r2SCAN meta-GGA gives Na5Ca3Mn2Se10 in C2/m (remark: the magnetic order is undecided) a maximum on-site magnetic moment of 3.44 μ_B, a saturation magnetization of 0.13 T, an absolute value of the spin polarization at E_F of 42 % and an energy gain of the FM state over the most stable alternative spin configuration of 3 meV per magnetic atom.

r2SCAN meta-GGA gives Cu3FeSnS5 in C222 a maximum on-site magnetic moment of 3.40 μ_B, a saturation magnetization of 0.00 T and an energy gain of the FM state over the most stable alternative spin configuration of -362 meV per magnetic atom.

r2SCAN+U gives CsNiO2 in Cmce a maximum on-site magnetic moment of 1.78 μ_B, a saturation magnetization of 0.00 T and an energy gain of the FM state over the most stable alternative spin configuration of -139 meV per magnetic atom.

r2SCAN meta-GGA gives Mn4CuAl3 in I4/mmm a maximum on-site magnetic moment of 3.13 μ_B, a saturation magnetization of 1.32 T, an absolute value of the spin polarization at E_F of 53 % and an energy gain of the FM state over the most stable alternative spin configuration of 18.5 meV per magnetic atom.

r2SCAN+U predicts that Ba4MnO5 in P-1 has a maximum on-site magnetic moment of 3.83 μ_B, a saturation magnetization of 0.00 T and an energy gain of the FM state over the most stable alternative spin configuration of -104.6 meV per magnetic atom.

r2SCAN+rVV10 gives ReTcO5Cl in P4/nmm a maximum on-site magnetic moment of 0.90 μ_B, a saturation magnetization of 0.00 T, an absolute value of the spin polarization at E_F of 0.0 % and an energy gain of the FM state over the most stable alternative spin configuration of -78 meV per magnetic atom.

r2SCAN meta-GGA predicts that LiAgF3 in P21/c has a maximum on-site magnetic moment of 0.46 μ_B, a saturation magnetization of 0.00 T and an energy gain of the FM state over the most stable alternative spin configuration of -76 meV per magnetic atom.

r2SCAN+rVV10 predicts that Bi4MnSe7 in C2/m has a maximum on-site magnetic moment of 4.34 μ_B, a saturation magnetization of 0.00 T and an energy gain of the FM state over the most stable alternative spin configuration of -16 meV per magnetic atom.

r2SCAN meta-GGA predicts that YCo6 in P42/mnm has a maximum on-site magnetic moment of 1.88 μ_B, a saturation magnetization of 1.23 T, an absolute value of the spin polarization at E_F of 34 % and an energy gain of the FM state over the most stable alternative spin configuration of 167 meV per magnetic atom.

r2SCAN meta-GGA predicts that Mn4SnAs3 in Pmmn has a maximum on-site magnetic moment of 3.76 μ_B, a saturation magnetization of 1.15 T, an absolute value of the spin polarization at E_F of 19 % and an energy gain of the FM state over the most stable alternative spin configuration of 21 meV per magnetic atom.

r2SCAN+U predicts that Cs3FeF5 in C2/m has a maximum on-site magnetic moment of 3.44 μ_B, a saturation magnetization of 0.00 T and an energy gain of the FM state over the most stable alternative spin configuration of -5 meV per magnetic atom.

r2SCAN+rVV10 gives Eu3BiO6 in R3 a maximum on-site magnetic moment of 5.99 μ_B and a saturation magnetization of 0.00 T.